First-principles data

| compound | space group | method | result |
|---|---|---|---|
| Na$_{3}$Tl$_{3}$MnBr$_{8}$ | R-3m, no. 166 | r²SCAN+U+rVV10 | hole effective mass m$_{h}$* in the (001) plane 2.0 m_e; effective mass of holes in the c direction 0.37 m_e |
| C$_{3}$H$_{8}$ON$_{2}$ | Fdd2, no. 43 | r²SCAN+rVV10 | hole effective mass along [100] 1.2 m_e; effective mass of holes in the c direction 5.7 m_e; hole effective mass along the b axis 8.8 m_e |
| GdLu$_{7}$O$_{12}$ | I2$_{1}$2$_{1}$2$_{1}$, no. 24 | r2SCAN | hole effective mass along the b axis 3.3 m_e; effective mass of holes in the c direction 4.1 m_e; hole effective mass along [100] 4.6 m_e |
| Pb$_{2}$Cu(PO$_{4}$)$_{2}$ | C2/m, no. 12 | r2SCAN | hole effective mass along the b axis 5.4 m_e; hole effective mass along [100] 5.9 m_e |
| Cs$_{2}$AgCdCl$_{5}$ | Cmc2$_{1}$, no. 36 | r²SCAN+rVV10 | hole effective mass along [100] 2.2 m_e; effective mass of holes in the c direction 5.2 m_e |
| C$_{5}$H$_{11}$CuNO$_{7}$S | P2$_{1}$, no. 4 | r²SCAN+rVV10 | effective mass of holes at 2° to the a-axis 3.4 m_e; hole effective mass along the b axis 5.2 m_e; valence-band hole effective mass at an angle of 2° to the reciprocal axis c* 28 m_e |
| monoclinic telluric acid (H$_{6}$TeO$_{6}$) | - | r²SCAN+rVV10 | hole effective mass along the b axis 13 m_e; hole effective mass along a direction 23° from [10−1] 13 m_e; hole effective mass along a direction 9° from [101] 20 m_e |
| Co2MnO6 | Cmce | r²SCAN+U+rVV10 | hole effective mass along the b axis 1.4 m_e; effective mass of holes in the c direction 1.4 m_e; hole effective mass along [100] 4.9 m_e |
| CdMnCl$_{6}$ | R-3m, no. 166 | r²SCAN+U+rVV10 | hole effective mass m$_{h}$* in the (001) plane 4.2 m_e; effective mass of holes in the c direction 2.7 m_e |
| C14H11NO2 | P-1 | r²SCAN+rVV10 | valence-band hole effective mass at an angle of 7° to the reciprocal axis c* 3.1 m_e; hole effective mass along a direction 5° from [1−10] 17 m_e; hole effective mass along a direction 8° from [110] 39 m_e |
| LiPaI$_{4}$ | C2/m, no. 12 | r²SCAN+rVV10 | hole effective mass along the b axis 1.4 m_e |
| C$_{7}$H$_{13}$NO$_{8}$ | P2$_{1}$, no. 4 | r²SCAN+rVV10 | hole effective mass along a direction 9° from [10−1] 4.1 m_e; hole effective mass along the b axis 9.4 m_e; m$_{h}$* (22° from a*) 9.8 m_e |
| TlGaTeO$_{6}$ | P-31c, no. 163 | r2SCAN | hole effective mass m$_{h}$* in the (001) plane 12 m_e; effective mass of holes in the c direction 3.2 m_e |
| BaAg2F4 | I41/a | r2SCAN | hole effective mass m$_{h}$* in the (001) plane 7.4 m_e; effective mass of holes in the c direction 24 m_e |
| Tl$_{3}$MoF$_{7}$ | Cm, no. 8 | r²SCAN+U | hole effective mass at 10 degrees from the crystallographic c direction 1.8 m_e; m$_{h}$* (10° from a*) 3.6 m_e; hole effective mass along the b axis 4.4 m_e |
| Sr$_{4}$GeSe$_{5}$ | I4, no. 79 | r²SCAN+rVV10 | hole effective mass m$_{h}$* in the (001) plane 2.2 m_e; effective mass of holes in the c direction 1.3 m_e |
| AgAuBr$_{2}$ | C2/m, no. 12 | r²SCAN+rVV10 | hole effective mass along the b axis 0.45 m_e; effective mass of holes at 6° to the a-axis 1.1 m_e; valence-band hole effective mass at an angle of 6° to the reciprocal axis c* 2.7 m_e |
| M-antimony(III) oxyfluoride | - | r²SCAN+rVV10 | hole effective mass along [100] 1.9 m_e; hole effective mass along the b axis 3.4 m_e; effective mass of holes in the c direction 6.6 m_e |
| RaCaMgAs$_{2}$ | Cmc2$_{1}$, no. 36 | r²SCAN+rVV10 | effective mass of holes in the c direction 0.20 m_e; hole effective mass along [100] 1.4 m_e; hole effective mass along the b axis 1.7 m_e |
| RbKYb$_{2}$P$_{2}$ | P4mm, no. 99 | r²SCAN+rVV10 | hole effective mass m$_{h}$* in the (001) plane 43 m_e |
| K$_{2}$NaNpBr$_{6}$ | P2$_{1}$/c, no. 14 | r²SCAN+rVV10 | hole effective mass along the b axis 22 m_e |
| Na$_{3}$Y(CO$_{3}$)$_{3}$ | Ama2, no. 40 | r2SCAN | hole effective mass along [100] 2.0 m_e; effective mass of holes in the c direction 5.3 m_e; hole effective mass along the b axis 7.2 m_e |
| C$_{10}$H$_{8}$ClMnN$_{3}$O$_{2}$ | P-1, no. 2 | r²SCAN+rVV10 | hole effective mass at 11° from the b axis 28 m_e |
| RbMnI$_{2}$Cl | P4/mmm, no. 123 | r²SCAN+U+rVV10 | hole effective mass m$_{h}$* in the (001) plane 0.65 m_e; effective mass of holes in the c direction 11 m_e |
| cobalt sulfate | I-4, no. 82 | r²SCAN+U | hole effective mass m$_{h}$* in the (001) plane 4.0 m_e; effective mass of holes in the c direction 3.4 m_e |
| C$_{18}$H$_{10}$Cl$_{2}$N$_{4}$O$_{4}$ | P-1, no. 2 | r²SCAN+rVV10 | hole effective mass along [100] 1.7 m_e; hole effective mass at 6° from the b axis 30 m_e |
| C11H14N2O4 | P-1 | r²SCAN+rVV10 | effective mass of holes at 5° to the a-axis 3.5 m_e; hole effective mass at 3° from the b axis 38 m_e |
| SrTh(CN$_{2}$)$_{3}$ | R3, no. 146 | r2SCAN | hole effective mass m$_{h}$* in the (001) plane 3.4 m_e; effective mass of holes in the c direction 0.85 m_e |
| RbNaZrO$_{3}$ | C2/c, no. 15 | r2SCAN | hole effective mass along a direction 14° from [10−1] 2.0 m_e; hole effective mass along a direction 16° from [101] 2.7 m_e; hole effective mass along the b axis 35 m_e |
| NiV2(NH3)2O6 | Pnma | r²SCAN+U | hole effective mass along [100] 15 m_e; effective mass of holes in the c direction 18 m_e; hole effective mass along the b axis 23 m_e |
| C$_{34}$H$_{28}$O$_{2}$ | P-1, no. 2 | r²SCAN+rVV10 | hole effective mass at 13 degrees from the crystallographic c direction 17 m_e; hole effective mass along a direction 19° from [1−1−1] 24 m_e |
| Rb$_{2}$BeSe$_{2}$ | Ibam, no. 72 | r²SCAN+rVV10 | effective mass of holes in the c direction 0.89 m_e; hole effective mass along the b axis 2.0 m_e; hole effective mass along [100] 4.3 m_e |